1. pristine (010) facet of Pnma NiSi (smallest lattice constant b), F atom (in C4F5; bonded to C; F-C 1.40 Å) of reacted hexafluorobutadiene (split into C4F5 (on Ni and Si) and F (on Si)), surface coverage 0.89 nm⁻²: RPBE ΔSCF on r²SCAN+rVV10 geometries (remark: not checked against measurements; the thin slab distorts; the surface is metastable, as it has a lower form; other products may be lower) F 1s BE shift (adsorbate-free surface's work function added, ref. C-bound F in C4F6 gas, 1.35 Å from its non-H neighbor) -3.99 eV
2. tetragonal SrTiO3, Cu at the Ti position (CuTi), -2 charge state, S = 1/2, symmetry close to C1: DD-PBE0 on HSE06 geometries (remark: some of the distortion may be the host's own) spin population summed over all Cu atoms 0.75 electrons, spin population summed over all O atoms 0.22 electrons, spin population summed over all Sr atoms 0.00 electrons, spin population summed over all Ti atoms 0.04 electrons
3. wurtzite GaN alloyed with Mg and Zr at 25% and 25% of the cation sites, respectively, zero external stress, random alloy modelled by one Ga24Mg12Zr12N48 SQS, no domain walls: r²SCAN+rVV10 (remark: this method missed its lab check) piezoelectric strain coefficient d33 29.8 pm/V, piezoelectric strain coefficient d31 -10.5 pm/V, piezoelectric strain coefficient d15 -3.6 pm/V, film piezoelectric modulus d33,f under substrate clamping, along c 15.72 pm/V
4. inward O diffusion at Al-terminated θ-CuAl2(001), oxygen at 1.4 atoms per nm², moving from its lowest energy minimum at depths up to 2.15 Å to its lowest at depths of 2.15 to 5 Å: r²SCAN+rVV10 + harmonic transition-state theory on rescaled rev-vdW-DF2 geometries and vibrations (remark: not checked against measurements) log₁₀ k (T = 200 °C, k in s⁻¹) -0.5, log₁₀ k (T = 300 °C, k in s⁻¹) 1.9, log₁₀ k (T = 400 °C, k in s⁻¹) 3.6
5. bare Mo(110) versus α-cristobalite SiO2(101) with 4.9 Si-H per nm², initial uptake of MoOCl4 with no inhibitor, precursor at 10 Pa: transition-state theory on optB88-vdW//r²SCAN+rVV10 (no better than guessing on published processes) (remark: r2SCAN+rVV10 missed its lab check on sticking probabilities; first steps on ideal surfaces, not a film's selectivity; the limits are for a further step that takes 1 s or no time; this approach missed its lab check on selectivity; uptake on Mo(110) may be too high) lower limit of log10 of the uptake rate on Mo(110) over that on H-terminated cristobalite (250 °C) 10.6, lower limit of log10 of the uptake rate on Mo(110) over that on H-terminated cristobalite (400 °C) 9.2, lower limit of log10 of the uptake rate on Mo(110) over that on H-terminated cristobalite (550 °C) 8.3, upper limit of log10 of the uptake rate on Mo(110) over that on H-terminated cristobalite (250 °C) 13.3, upper limit of log10 of the uptake rate on Mo(110) over that on H-terminated cristobalite (400 °C) 14.2, upper limit of log10 of the uptake rate on Mo(110) over that on H-terminated cristobalite (550 °C) 14.8
6. reaction [TiOF4]²⁻ + HF ⇌ [TiF5(OH)]²⁻ in aqueous solution: DLPNO-CCSD(T)/CBS//B3LYP-D4 plus ωB97M-V/SMD solvation with no outer waters (remark: not checked against measurements, and ωB97M-V/SMD's mean absolute error on binding constants is 8.1 log units) log K value for the reaction at 25 °C 4.6
7. SiClF* ⟶ SiF* + Cl* at the Si-terminated (011) facet of RhSi (MnP structure type, lattice constants b < a < c): rev-vdW-DF2 Si-Cl bond length in the transition state (breaking bond) 3.46 angstrom, magnitude of the TS imaginary frequency with the slab atoms held fixed 112 cm^-1, net atomic Bader charges summed over the adsorbate in the transition state -0.03 e, ΔE_ZPE‡ for the forward reaction -0.02 eV
8. Ni interstitial inside the layer of free-standing monolayer 2H-WS2: HSE06 (remark: the same atoms are lower as another defect; not checked against measurements) binding energy of the free neutral atom to the sheet (positive if bound) -4.19 eV
9. gaseous BMe2Br, name: bromodimethylborane: r²SCAN-D4//ωB97X-D3(BJ) IP_ad 9.77 eV
10. H/Si(001)-(2×1) with one subsurface C atom under the active site, reaction H(g) + H* → H2(g) (abstraction by a radical) at a surface Si atom, 2.36 nm² surface cell: ωB97M-V//r²SCAN+rVV10 with a CCSD(T) cluster correction (remark: r2SCAN+rVV10 missed its lab check on barriers; no saddle was found) ΔE‡_overall, largest rise from any state to a subsequent one, desorption step included 0.06 eV
11. Pca2₁ Hf0.5Zr0.5O2 with 3.12% Ta on cation sites and 1.56% N on anion sites, mechanically free, single SQS configuration Zr16Hf15TaO63N, uniform polarization flip, spacer layers turn polar and polar layers turn into spacers: PBEsol (remark: not checked against measurements; another path to the same state is lower) polarisation switching barrier 95.2 meV per formula unit
12. gaseous Ga(tBu)2, name: bis(tert-butyl)gallium: PBE0-D3(BJ)//ωB97X-D3(BJ) (remark: not checked against measurements) IP_vert 6.35 eV, IP_ad 5.52 eV, EA_vert 0.66 eV, adiabatic electron affinity 1.08 eV, anion VDE 1.34 eV